PBEsol ΔSCF on r2SCAN+rVV10 geometries predicts that an O atom (bonded to 2 O) of intact adsorbed O3 on bare NiSi(010), in the setting Pnma, whose b is the shortest axis (coverage 0.89 per nm²) (remark: not checked against measurements; the thin slab distorts; the surface is metastable, as it has a lower form; at best metastable, as a reacted form is lower) has a core-level O 1s binding-energy shift (relative to O bonded to 2 O in gaseous O3, after adding the adsorbate-free surface's work function) of -9.78 eV.
r2SCAN+rVV10 gives the reaction Ga(CH3)3(g) → Ga(CH3)2* + CH3* (dissociative adsorption; Ga(CH3)2 goes to the N atom and CH3 to the Ga atom) at two bonded surface atoms (bare Ga and bare N) on clean GaN(10-10) with one In atom substituted at the nearest same-type surface site not bonded to the reaction site (lateral cell area of 1.32 nm²) a Ga-N distance at the transition state (a bond that the reaction forms) of 2.06 Å, a C-Ga distance at the transition state (a bond that the reaction forms) of 2.84 Å, a Ga-C distance at the transition state (a bond that the reaction breaks) of 2.08 Å and a lower bound on the transition state's imaginary frequency of 62 cm-1.
CCSD(T)//ωB97X-D3(BJ) gives dissociative electron ionisation of an isolated CoOCl2 molecule into CoCl2⁺, atomic oxygen and 2 outgoing electrons (remark: not checked against measurements; some of this molecule's thresholds have a large triples correction) a thermochemical threshold energy at 0 K of 12.62 eV.
scalar-relativistic r2SCAN gives a neutral Ag atom interacting with a neutral Sn atom in vacuum (lowest electronic state found, head-on collision, vs. center-of-mass energy) (remark: not checked against measurements) a distance of closest approach (at 1 eV) of 2.015 Å, a distance of closest approach (at 3 eV) of 1.909 Å, a distance of closest approach (at 10 eV) of 1.718 Å, a distance of closest approach (at 30 eV) of 1.492 Å, a distance of closest approach (at 100 eV) of 1.227 Å and a distance of closest approach (at 300 eV) of 0.972 Å.
PBE0-D3(BJ)/SMD//B3LYP-D4 gives the aqueous oxidation of the Ge-Ge bond of GeH3-GeH3 (a cluster model of germanium) by H2O2 (one-step oxidation, [etchant] = 1 M, 3 extra explicit H2O) (remark: this method missed its lab check) a Gibbs energy of the reactant complex relative to the separated reactants (25 °C) of 28.6 kJ/mol, a Gibbs energy of the transition state relative to the separated reactants (2 Ge-O bonds form, Ge-Ge breaks, O-O breaks and 4 H transfers, 25 °C) of 156.2 kJ/mol and a Gibbs energy of the product complex relative to the separated reactants (25 °C) of -316.7 kJ/mol.
r2SCAN+rVV10 with HSE06 band edges gives C replacing Se in Ge4Se3S (space group P-1, triclinic) (chemically ordered alloy, 2i site, 3 Ge neighbors, mean bond length 2.57 Å) (remark: a charge may not be stable) a transition level above valence band (0/-1) of 0.25 eV, a transition level below conduction band (0/-1) of 1.20 eV, a transition level above valence band (-1/-2) of 0.29 eV and a transition level below conduction band (-1/-2) of 1.16 eV.
r2SCAN-D4/SMD//B3LYP-D4 predicts that the aqueous cleavage of the Si-O bond of Si(OSiH3)2(CH3)-OSiH3 (a cluster model of a low-k organosilicate) by HO2⁻ (keeping its O-O bond) (3 additional explicit water molecules, 1 M etchant, associative mechanism) (remark: this method missed its lab check) has a Gibbs energy of the reactant complex relative to the separated reactants (25 °C) of 24.9 kJ/mol, a Gibbs energy of the first transition state relative to the separated reactants (Si-O forms, 25 °C) of 44.1 kJ/mol, a Gibbs energy of the intermediate relative to the separated reactants (adduct, 25 °C) of 20.3 kJ/mol, a Gibbs energy of the second transition state relative to the separated reactants (Si-O breaks, 25 °C) of 54.1 kJ/mol and a Gibbs energy of the product complex relative to the separated reactants (25 °C) of 13.0 kJ/mol.
transition-state theory on r2SCAN+rVV10 predicts that the reaction O-[C5H13O2Si]* + MoO2Cl2 → O-MoOCl2(O[C5H13O2Si])* at a full inhibitor layer of trimethoxy(propyl)silane (bound by Si(nPr)(OMe)3 + H* → SiC5H13O2* + CH4O; 2.8 per nm²) on amorphous SiO2 with 4.1 OH/nm² (surface cell area 1.45 nm², p = 10 Pa) (remark: not checked against measurements; one patch of a glass that a learned potential made; the product can fall back, so it assumes a further step that takes 1 s; the slab has a lower form; with estimated vibrations) has a log10 of the net rate per site in s⁻¹, ignoring competing reactions (250 °C) of -11.8, a log10 of the net rate per site in s⁻¹, ignoring competing reactions (400 °C) of -12.4 and a log10 of the net rate per site in s⁻¹, ignoring competing reactions (550 °C) of -12.8.
DFT-PBEsol predicts that polar orthorhombic (Pca21) HfO2 with Ca on 6.25% of the cation sites and compensating vacancies on 3.12% of the O sites ((001) film at +2% biaxial strain, one quasi-random Hf30Ca2O62 cell, single domain, axis 1 the long one and 3 along the polarization as counted from fluorite) (remark: not checked against measurements) has an elastic constant C11 of 246 GPa, an elastic constant C22 of 335 GPa, an elastic constant C33 of 333 GPa, an elastic constant C23 of 103 GPa, an elastic constant C13 of 75 GPa and an elastic constant C12 of 76 GPa.
HSE06 on r2SCAN+rVV10 geometries gives 2H-MoS2 (P63/mmc) substitutionally doped with tantalum to 7.7×10²⁰ cm⁻³ (4.17% of the molybdenum sites) (bulk layered structure, periodically repeated neutral impurities, r2SCAN+rVV10 lattice of the pure host, spin-orbit coupling not included) (remark: not checked against measurements) an energy of the conduction valley at K relative to the band edge (undoped host) of 0.001 eV and a change on doping in the energy of the conduction valley at K relative to the band edge of 0.027 eV.
ωB97X-D3(BJ) gives gaseous NbO(OH)⁺ (doublet, cation of: hydroxooxoniobium) a shortest Nb-O distance (center to ligand) of 1.651 Å, a longest Nb-O distance (center to ligand) of 1.832 Å and a O-Nb-O angle of 110 degrees.
r2SCAN ΔSCF on r2SCAN+rVV10 geometries gives an N atom (bonded to 2 H and C, and to Si of the surface; donating an H bond to Cl) of intact adsorbed BuNH2 on (2×1)-reconstructed Si(100) surface with each dimer atom capped by one Cl (coverage 0.85 × 10¹⁴ cm⁻²) (remark: not checked against measurements) a core-level N 1s binding-energy shift (relative to N bonded to 2 H and C in gaseous BuNH2) of 1.46 eV, an initial-state part of the N 1s shift (relative to N bonded to 2 H and C in gaseous BuNH2) of 3.98 eV and a final-state (screening) part of the N 1s shift (relative to N bonded to 2 H and C in gaseous BuNH2) of -2.52 eV.
HSE06 ΔSCF on r2SCAN+rVV10 geometries gives a surface Zn atom (bonded to 3 O, and to O of the adsorbate; 1.5 Å below the adsorbate-free surface's top heavy atom) beside intact adsorbed AlMe2(OiPr) on clean amorphous InGaZnO4 surface (coverage 0.86 × 10¹⁴ cm⁻²) (remark: its lab check passed, but had no case like this; one small patch, and a learned potential made the glass; its calibration, in a metal, may not carry over) a core-level Zn 2p3/2 binding energy (from the vacuum level of the adsorbate-free surface, calibrated to one measured line) of 1027.38 eV.
scalar-relativistic MP2 predicts that a neutral Ne atom interacting with a neutral I atom in vacuum (zero of energy at infinitely separated atoms, lowest electronic state obtained) (remark: not checked against measurements) has an interaction energy (1.1 Å apart) of 57.83 eV, an interaction energy (1.2 Å apart) of 37.51 eV, an interaction energy (1.3 Å apart) of 25.02 eV, an interaction energy (1.4 Å apart) of 17.15 eV, an interaction energy (1.5 Å apart) of 12.02 eV and an interaction energy (1.6 Å apart) of 8.538 eV.
ωB97M-V//ωB97X-D3(BJ) gives gaseous Ir(acac)(CO)⁺ (cation of: (acetylacetonato)(carbonyl)iridium) a ground-state spin multiplicity of 2.
r2SCAN on HSE06 geometries gives Ti replacing Si next to a Si vacancy in 4H-SiC (4H polytype, charge -2, spin 1, on the hexagonal site of Si and the quasi-cubic site of Si, about Cs symmetry, nucleus: Si with 4 C at 1.84 to 1.90 Å, 3.7 Å from the atom with the most spin, mean of 2 alike) a net spin on the atom (in its Voronoi cell) of 0.006 electrons.
G0W0@r2SCAN + r2SCAN relaxation energies gives Sb on Y's site in YAG (Y3Al5O12) (space group Ia-3d) (remark: a charge may not be stable; the host's gap may be too narrow; not converged with the cell's size; not checked against measurements) a transition level above valence band (+2/+1) of 2.76 eV and a transition level above valence band (+1/0) of 2.70 eV.
TASK on r2SCAN geometries predicts that GaAs (F-43m) at a substitutional Be doping level of 8.1×10²⁰ cm⁻³ (Ga-site dopant fraction x = 3.7%) (periodically doped with neutral impurities, r2SCAN cell parameters from before doping, excluding SOC) (remark: not checked against measurements) has a Fermi level below the valence band edge (undoped host with as many holes in jellium) of 0.263 eV.
DFT (r2SCAN) gives an O atom (neighbours Ga at 1.81 Å (which has 3 O), Ga at 2.07 Å (5 O), In at 2.29 Å (6 O); 2.25 Å from the defect) at an O vacancy (charge +1; the missing O was bonded to 3 Ga; nearest metals Ga at 1.2 Å, Ga at 1.8 Å, Ga at 3.3 Å, Ga at 3.6 Å and Ga at 3.6 Å) in a-In-Ga-O (cation ratio In:Ga = 1:5) (remark: not checked against measurements; a learned potential made the glass; this form is never the stable one in HSE06) an isotropic ¹⁷O hyperfine coupling of -37.2 MHz, a principal ¹⁷O hyperfine value (smallest in size) of -27.2 MHz, a principal ¹⁷O hyperfine value (middle in size) of -27.7 MHz and a principal ¹⁷O hyperfine value (largest in size) of -56.7 MHz.
LAK + defect scattering theory gives Ge on Si's site in CoSi (space group P213) (remark: not checked against measurements; only the initial slope, as a whole at.% may add far less; may not be converged with the cell's size) a residual resistivity in the dilute limit of 7.03 μΩ cm per at.%.
r2SCAN+rVV10 predicts that a cluster of 5 Cu atoms on a WSe2 monolayer (putative global minimum, unreacted with the surface) (remark: this method missed its lab check) has a binding energy per atom against isolated adatoms (positive if bound) of 1.06 eV, an energy to detach one atom as an isolated adatom of 1.62 eV, an energy per atom relative to the bulk metal of 1.76 eV, a binding energy per atom against free atoms (positive if bound) of 2.38 eV and an energy to split into adsorbed clusters of 3 and 2 atoms of 2.05 eV.
rev-vdW-DF2//r2SCAN+rVV10 predicts that initially bare TiN(100), after adsorbing 16.8 H per nm² (0.71 nm² cell) (remark: a rebuilt layer, which a real surface needn't reach) has a work function of 3.73 eV and a change in work function from the unmodified surface of 0.54 eV.
TASK on r2SCAN+rVV10 geometries gives a shorted metal-ferroelectric-metal structure of Pca2_1 Hf0.5Zr0.5O2(111) with W-terminated WN(0001) as top and bottom electrodes (ferroelectric: ordered alloy, 6 cation layers, single domain, electrodes: NiAs-type WN strained to the ferroelectric, interfaces: abrupt, polarization reference: cubic fluorite) (remark: the same calculation in r2SCAN+rVV10 missed its lab check; includes any change in the interface's bonding) a change in the electron barrier on polarization switching (pointing away from the electrode minus toward it) of -0.67 eV.
r2SCAN+rVV10 gives the etch step (*GeH)(*Si)2SiH + HF(g) → (*GeH)(*Si)SiHF + *SiH (HF breaking the Si-Si back bond) on Si0.5Ge0.5(100)-(2×1):H (one H per dimer atom) (initial d(Si–H) = 1.49 Å, d(Si–Si) = 2.35 and 2.36 Å, d(Si–Ge) = 2.46 Å at the reacting Si, 2.36 Å bond cleaved, 1.22 nm² supercell) (remark: this method missed its lab check on barriers; one random arrangement of the alloy) an activation barrier (from the adsorbed state) of 1.59 eV, a transition-state energy (relative to the separated reactants) of 1.35 eV and a reverse barrier of 1.96 eV.